DFT results

| crystal | space group | case | method | remark | result |
|---|---|---|---|---|---|
| initially unpassivated rhodium (111) surface with sulfur adsorbed to an areal density of 12.1 atoms/nm² | - | surface unit cell of 0.75 nm² | r2SCAN+rVV10 | a rebuilt layer, which a real surface needn't reach; from a provisional projection; r2SCAN+rVV10's magnetism here may be an artefact | mean S-Rh ICOHP (added S bonded to 3 Rh) -3.30 eV; mean S-Rh bond order ICOBI (added S bonded to 3 Rh) 0.54 |
| the reaction Al(CH3)3* → Al(CH3)2* + CH3* on Al/Co-terminated CoAl(110) precovered with 3.3 CH2CHCH2 per nm² | - | 0.91 nm² cell | harmonic transition-state theory on RPBE//rev-vdW-DF2 | only an estimate, as no saddle converged; DFT didn't follow the whole path | log10 of the backward rate constant in s⁻¹ (300 °C, per site at unit coverages) -4.2; log10 of the reaction probability per collision from the gas (300 °C, if the layer doesn't block it) -20.0 |
| SiO2(101) (α-cristobalite, 4.9 single silanols/nm²) | - | band of the torsion of OH bonded to Si (mixed with the bend of OH bonded to Ta; the higher in wavenumber of 2 such; one mode per cell) at the reacting site before the step Ta-O-H* + HfCl4 → Ta-O-HfCl3* + HCl (earlier: TaCl5 binds at O-H and loses Cl as HCl, then H2O replaces the grafted group's Cl with OH, releasing HCl (four times)), 1.6 nm² supercell | DFT-PBEsol | not checked against measurements | infrared intensity (per cell, field normal to the surface) 25 km/mol |
| aqueous oxidation of the Si-Si bond of SiF3-SiH3 (a silicon cluster model) by H2O2 with F⁻ | - | 3 extra waters included explicitly, relative to the preassociated etchant at 1 M, multistep oxidation path | r2SCAN-D4/SMD//B3LYP-D4 | this method missed its lab check; the change with temperature is unreliable | log10 of the Eyring rate per bond in s⁻¹ (80 °C, 1 mol/L of preassociated etchant) 7.7 |
| a free-standing (101) film of 3 cation layers cut from monoclinic (P21/c) Hf0.5Zr0.5O2 | - | Hf and Zr in alternate planes, bare | one-shot HSE06 on r2SCAN+rVV10 orbitals and geometries | not checked against measurements; the film left that phase as it relaxed, and what it became depends on the search; the k-mesh can miss a band edge | calculated band gap (counting any surface states) 6.28 eV |
| supported Nb_3 cluster on bare NiAl(110) | - | lowest-energy isomer identified, without surface reaction | RPBE | the same calculation in r2SCAN+rVV10 missed its lab check | binding energy per atom against isolated adatoms (positive if bound) 1.04 eV; energy to detach one atom as an isolated adatom 1.74 eV; energy per atom relative to the bulk metal 1.43 eV; binding energy per atom against free atoms (positive if bound) 4.96 eV |
| zinc-blende GaP | - | Sn at the P position, charge 0, spin 1/2, about C1 symmetry, nucleus: P with 4 Ga at 2.35 to 2.37 Å, 3.84 Å from the atom with the most spin | hybrid DFT (HSE06) | the isotropic part lacks core polarization | principal ³¹P hyperfine value (smallest in size) 17.8 MHz; principal ³¹P hyperfine value (middle in size) 18.8 MHz; principal ³¹P hyperfine value (largest in size) 66.6 MHz |
| breaking of the Sc-N bond in a cluster model of ScN, Sc(OH)F(H2O)-NHSc(OH)2(H2O), on reaction with HF in the aqueous phase | - | explicit solvation by 3 further H2O, 1 mol dm⁻³ etchant, mechanism in which the metal first coordinates the new ligand | LC-ωPBE-D3(BJ)/SMD//B3LYP-D4 | this method missed its lab check; the metal has fewer neighbors than in many solids, so may react far more easily than its film; the metal may hold too few waters; ωB97M-V's barriers on metals are below measured ones; forms with a further bridge, which can be much lower, were left out | Gibbs energy barrier at 25 °C (largest rise from the reactants or any minimum reached first) 42.7 kJ/mol; log10 of the Eyring rate per bond in s⁻¹ (25 °C, 1 mol/L of etchant) 5.3 |
| RuSi | Pm-3m | one-dimensional strain normal to (100), laterally clamped | DFT-PBEsol | past the first instability in r2SCAN | true tensile stress (at 30% tensile strain) 46.7 GPa; true tensile stress (at 33% tensile strain) 47.6 GPa; true tensile stress (at 36% tensile strain) 48.3 GPa; true tensile stress (at 39% tensile strain) 48.8 GPa; true tensile stress (at 42% tensile strain) 48.8 GPa; true tensile stress (at 45% tensile strain) 48.6 GPa |
| baddeleyite (ZrO2) | - | Sc–vacancy complex (Sc_{Zr}–v_{O}), charge 0, spin 1/2, on the O site with 3 Zr at a mean 2.09 Å, about C1 symmetry, nucleus: Sc with 6 O at 2.06 to 2.22 Å, part of the defect, 4.16 Å from the atom with the most spin | DD-PBE0 on HSE06 geometries | - | net spin on the atom (in its Voronoi cell) 0.123 electrons |
| WC | P-6m2 | WC-type structure, in tension along [10-11], other stresses relaxed | DFT (r2SCAN) | - | strain energy (at 13.8% tensile strain) 285.2 meV/atom; strain energy (at 15% tensile strain) 320.9 meV/atom |
| interstitial hydrogen close to the interface of a HfO2/SiO2 bilayer on (001)-oriented Si0.75Ge0.25 biaxially strained to the Si lattice constant | - | 0.1 Å into the Si0.75Ge0.25 from interface 1, the upper (001) face of Si0.75Ge0.25 against SiO2, bonded to 1 Ge + 1 Si at charge +1, bonded to 1 Si at charge -1 | TASK | one site in one model; the same calculation in HSE06 missed its lab check | transition level above valence band of Si0.75Ge0.25 (+1/0) 0.34 eV; transition level above valence band of Si0.75Ge0.25 (0/-1) 0.41 eV |
| reactant complex of the gas-phase reaction Mo(CO)5 + Si(OH)3(Si(OH)3) → Mo(Si(OH)3)2(CO)5 | - | singlet; second reactant: a molecular model of an oxygen vacancy, which is an Si-Si bond; surface modeled: silica | r2SCAN-D4//ωB97X-D3(BJ) | not checked against measurements | enthalpy at 298 K relative to the separated reactants -100.5 kJ/mol |
| rhombohedral BaTiO3 | R3m | Se on O's site | r2SCAN with HSE06 band edges | a further charge may be stable | highest stable charge 4 e; lowest stable charge 0.00 e |
| indium zinc oxide (amorphous, 1 In per 1 Zn) | - | O atom (bonded to 3 In; to 3 In and 1 Zn without the defect; 2.60 Å from the defect) at an O vacancy holding one H (charge -1; as H on metal; the missing O was bonded to 1 In and 2 Zn; nearest metals Zn at 1.8 Å, In at 2.4 Å, Zn at 2.4 Å, In at 3.4 Å and Zn at 3.7 Å) | LAK on r2SCAN geometries | such values missed their lab check; a learned potential made the glass; it may ionize in a larger cell; metals trap two of the electrons, and in HSE06 such forms are almost never as stable as charge +1 | quadrupole coupling C_Q of ¹⁷O 5.22 MHz |
| conversion of adsorbed SiH4 to adsorbed SiH3 plus adsorbed hydrogen on Ir(211) covered beforehand by 1.6 hfac per nm² | - | 1.82 nm² cell, hfac: hexafluoroacetylacetonate | optB88-vdW//rev-vdW-DF2 | the same calculation in rev-vdW-DF2 missed its lab check on clean surfaces' barriers; the saddle is mainly another motion than the bond's breaking; a reactant or product has no intact minimum | energy of the transition state relative to the gas-phase reactant -0.07 eV |